Within ωB97M-V//r²SCAN+rVV10, the reaction O-Si(OEt)3* + H2O + H2O → O-Si(OH)(OEt)2* + EtOH + H2O (co-reactant's ligand exchange; following O-H* + Si(OEt)4 → O-Si(OEt)3* + EtOH; the grafted Si is bonded to one O of the surface) on hydroxylated α-cristobalite SiO2(101) with 4.9 single silanols per nm² (1.63 nm² cell) (remark: r2SCAN+rVV10 missed its lab check on barriers; a lower path may exist) is found to have an activation barrier (from the adsorbed state) of 1.61 eV, a transition-state energy (relative to the separated reactants) of 0.48 eV, a reverse barrier (from the adsorbed products) of 0.89 eV and an overall barrier (largest rise from any state to a later one, desorption included) of 1.61 eV.